{"formula": "Ag₂AmBr₈", "sg": "No. 12", "xc": "r2SCAN+rVV10", "electron effective mass m* [m₀]": 8.70}
{"formula": "MgNi₁₄Ir", "sg": "No. 38", "xc": "r2SCAN meta-GGA", "Ni 3d projected DOS at the Fermi level (states/eV per Ni atom)": 1.11, "Ir 5d projected DOS at the Fermi level (states/eV per Ir atom)": 0.81}
{"formula": "HoOsB4", "sg": "Pbam", "xc": "r2SCAN meta-GGA", "reflectivity at 450 nm [%]": 41, "reflectivity at 550 nm [%]": 39, "reflectivity at 633 nm [%]": 38, "reflectivity at 650 nm [%]": 38}
{"formula": "NaLi2TaSe4", "sg": "P-42m", "xc": "r2SCAN + SOC", "valence-band spin splitting [meV]": 0.00, "VB spin-splitting coefficient α [eV Å]": 0.06, "spin-orbit-induced spin splitting in the conduction band [meV]": 5, "CB spin-splitting coefficient α [eV Å]": 0.11}
{"formula": "SrGe2I6", "sg": "C2/m", "xc": "r2SCAN+rVV10", "occupation n_4s per Ge atom": 2.0, "Ge 4s-band center vs. VBM (occupied states) [eV]": -6.35, "occupation n_4p per Ge atom": 1.9, "occupation n_5p per I atom": 5.3, "I 5p-band center vs. VBM (occupied states) [eV]": -1.72}
{"formula": "CsNiCoCl₆", "sg": "No. 149", "xc": "r2SCAN+U+rVV10", "electron DOS mass mde [m₀]": 21, "effective density of states in the conduction band at 300 K [cm^-3]": 2.4e+21, "energy separation to the next conduction band of the same spin [eV]": 0.00, "exchange splitting between the conduction band minima of the two spin channels [eV]": 0.01, "hole effective mass [m₀]": 6.2, "valence band DOS mass [m₀]": 7.2}
{"formula": "Rb₂Zn₃PuF₁₂", "sg": "No. 166", "xc": "HSE06 hybrid DFT", "calculated smallest valence-to-conduction band separation at the same k-point [eV]": 3.36}
{"formula": "Y₃AgSnS₇", "sg": "No. 173", "xc": "r2SCAN meta-GGA", "average volume per atom [Å^3/atom]": 21.6}
{"formula": "ordered Y₃In₀.₂₅Al₁.₇₅", "sg": "No. 140", "xc": "r2SCAN meta-GGA", "single-crystal elastic constant C11 [GPa]": 114, "single-crystal elastic constant C12 [GPa]": 24.0, "single-crystal elastic constant C13 [GPa]": 34.3, "single-crystal elastic constant C33 [GPa]": 121, "single-crystal elastic constant C44 [GPa]": 44.2, "single-crystal elastic constant C66 [GPa]": 31.7}
{"formula": "NaPd₃Si₂", "sg": "No. 44", "xc": "r2SCAN meta-GGA", "single-crystal elastic constant C11 [GPa]": 281, "single-crystal elastic constant C12 [GPa]": 82.6, "single-crystal elastic constant C13 [GPa]": 97.1, "single-crystal elastic constant C22 [GPa]": 149, "single-crystal elastic constant C23 [GPa]": 69.2, "single-crystal elastic constant C33 [GPa]": 163}
{"formula": "Cu₄Au₃Zn₄", "sg": "No. 71", "xc": "r2SCAN meta-GGA", "bulk modulus [GPa]": 141}
{"formula": "Ir4Zn2SnGe", "sg": "P4/mmm", "xc": "r2SCAN meta-GGA", "occupation n_5p per Sn atom": 2.9, "normalized first moment of the occupied Sn 5p projected density of states about EF [eV]": -5.09, "occupation n_4s per Ge atom": 1.4, "normalized first moment of the occupied Ge 4s projected density of states about EF [eV]": -10.46, "occupation n_4p per Ge atom": 2.9, "normalized first moment of the occupied Ge 4p projected density of states about EF [eV]": -5.47}